Simulation summary

crystal & symmetry & system & theory & remark & result \\
\hline
Al2SbAs & P-4m2 & Bi on Al's site, an ordered alloy & r2SCAN+rVV10 & - & number of unpaired electrons in the +2 charge state 0.0; number of unpaired electrons in the +1 charge state 1; number of unpaired electrons in the 0 charge state 0.0; Bi site-projected magnetic moment inside the PAW augmentation sphere, defect charge +1 -0.01 μB \\
amorphous GeSe₂ network & - & one N2 molecule, at one cell's lowest site, centred 3.3 Å from the nearest atom of the undisturbed glass, closest contact N to Se 3.42 Å, at rest & r2SCAN+rVV10 & a learned potential made the glass & total Bader charge of the molecule -0.05 e; intramolecular bond length 1.113 Å; displacement of the most displaced atom of the amorphous host 0.27 Å; strain energy of the glass network 0.03 eV \\